Simulation summary

* orthorhombic CaTiO3 (Pnma), Zn substituting for Ca, 1 in 8: PBEsol energy of substitution 4.36 eV
* GaAl2PSb2 (Cm, #8): HSE06 calculated minimum direct band gap 1.497 eV, hole effective mass m_h* harmonically averaged over directions 0.205 m0
* Ti4Fe(100) surface (I4/m, #87), slab thickness = 7.1 Å: HISS vacuum work function 3.53 eV
* Al3In5O12 (Imm2, #44): r2SCAN+D3(BJ) (remark: doubtful: it includes the strain energy of another functional's geometry) enthalpy of formation -2.19 eV per atom
* Pt5Sn (C2/m), (100) surface, 16.7 Å film: HSE06 (remark: doubtful: it includes the strain energy of another functional's geometry) specific surface energy 1.83 J/m²
* CaInBr3, (010) thin film, ≈14-Å-thick layer: HSE06 calculated energy band gap 3.41 eV
* InBP2 (P3m1, #156), gallium substituting for indium (site 1 of 2), 1 out of 8: PET-OMat-S (machine-learned potential) energy of substitution -1.05 eV
* SrSn2As2(11-20) surface (R-3m, #166), slab thickness = 4.2 Å: PBEsol EA 3.62 eV
* Cr3Al (Pm-3n, #223): r2SCAN N(E) within ~0.4 eV of E_F 0.633 states/eV per atom
* stannite-type Cu2ZnGeS4, nickel substituting for copper, 1 out of 10: HSE06 (remark: doubtful) calculated maximum gap around the Fermi energy 1.448 eV; vs experiment: undoped Cu2ZnGeS4 (stannite, I-42m): band gap = 2.25 eV (300 K, direct)
* In2SnTe (I-42d): PBEsol cell length a 6.648 Å, cell parameter along the c axis 13.06 Å
* Ti5Zn2Al (I4/mmm, #139), niobium substituting for titanium (next to 4 Al and 8 Ti), 1 out of 20: r2SCAN N(E) within ~0.4 eV of E_F 0.969 states/eV per atom